DFT results

ωB97X-D3(BJ) gives gaseous V(tBu)Cl3⁺ (triplet, rearranged, cation of: (tert-butyl)trichlorovanadium) a Hirshfeld charge q(V) of 0.44 e, a least positive Hirshfeld charge at a single Cl center of -0.07 e, a maximum Cl partial atomic charge (Hirshfeld) of 0.16 e, an integrated spin density on the V atom (Hirshfeld partitioning) of 1.85, a minimum Hirshfeld spin population on any Cl atom of 0.01 and a highest Hirshfeld atomic spin density on any Cl atom of 0.04.